Calculated properties

Task: estimate the RPBE result for the (100) surface of BiZn6InSn4O6 (space group Pm) (remark: relaxed again to an a axis 7% longer than its try's).
Answer: OH adsorption energy using the revised PBE functional of Hammer, Hansen and Nørskov 0.69 eV

Task: estimate the RPBE result for the (0 0 1) face of TlRh2O4 (space group P21/m, #11) (remark: relaxed again to a volume 8% larger than its try's).
Answer: OH adsorption energy using the revised PBE functional of Hammer, Hansen and Nørskov 1.59 eV

Q: What does RPBE give for the (3 1 0) face of CsAu4Sb12 (space group Im-3, #204) (slab: large)?
A: The OH adsorption energy using the revised PBE functional of Hammer, Hansen and Nørskov is 0.11 eV, the OOH adsorption energy using the revised PBE functional of Hammer, Hansen and Nørskov is 3.44 eV and the DFT-RPBE adsorption energy of OH relative to that of OOH is -3.33 eV.

Task: estimate the RPBE result for the (0 1 2) face of Mn4Rh6O19 (space group P-1, #2) (slab: large).
Answer: OH adsorption energy using the revised PBE functional of Hammer, Hansen and Nørskov 0.52 eV, OOH adsorption energy using the revised PBE functional of Hammer, Hansen and Nørskov 3.46 eV and DFT-RPBE adsorption energy of OH relative to that of OOH -2.94 eV

Q: What does RPBE give for the (111) surface of Hg2Pd2O7 (space group Fd-3m) (slab: large)?
A: The OH adsorption energy using the revised PBE functional of Hammer, Hansen and Nørskov is 1.54 eV.

Q: What does RPBE give for MgCuGaSn3As6 (space group P-42m, #111) (remark: relaxed again to a volume 8% larger than its try's)?
A: The OH adsorption energy using the revised PBE functional of Hammer, Hansen and Nørskov is 0.14 eV.

Task: estimate the RPBE result for the (0001) face of Mg2PtGa (space group P63/mmc, #194).
Answer: OH adsorption energy using the revised PBE functional of Hammer, Hansen and Nørskov -1.07 eV, H2O adsorption energy using the revised PBE functional of Hammer, Hansen and Nørskov -0.60 eV and DFT-RPBE adsorption energy of OH relative to that of H2O -0.47 eV

Task: estimate the RPBE result for the (100) surface of Ba4Rh6O19 (space group I23) (slab: large).
Answer: OH adsorption energy using the revised PBE functional of Hammer, Hansen and Nørskov 0.53 eV, OOH adsorption energy using the revised PBE functional of Hammer, Hansen and Nørskov 3.87 eV and DFT-RPBE adsorption energy of OH relative to that of OOH -3.33 eV

Task: estimate the RPBE result for the (1 0 0) face of KRu4Sb12 (space group Im-3, #204) (slab: large).
Answer: OH adsorption energy using the revised PBE functional of Hammer, Hansen and Nørskov -0.12 eV, OOH adsorption energy using the revised PBE functional of Hammer, Hansen and Nørskov 3.16 eV and DFT-RPBE adsorption energy of OH relative to that of OOH -3.28 eV

Task: estimate the RPBE result for the (1 1 1) face of NiB (space group Cmcm, #63) (slab: large).
Answer: OH adsorption energy using the revised PBE functional of Hammer, Hansen and Nørskov -0.68 eV

Task: estimate the RPBE result for the (0001) face of Sr4Ag3As3I2 (space group R3m, #160) (slab: large).
Answer: OH adsorption energy using the revised PBE functional of Hammer, Hansen and Nørskov -0.08 eV, OOH adsorption energy using the revised PBE functional of Hammer, Hansen and Nørskov 3.81 eV and DFT-RPBE adsorption energy of OH relative to that of OOH -3.89 eV

Q: What does RPBE give for the (111) surface of MoNi20Zn2B6 (space group Fm-3m)?
A: The OH adsorption energy using the revised PBE functional of Hammer, Hansen and Nørskov is 0.06 eV and the RPBE adsorption energy difference ΔE_H − ΔE_OH is -0.42 eV.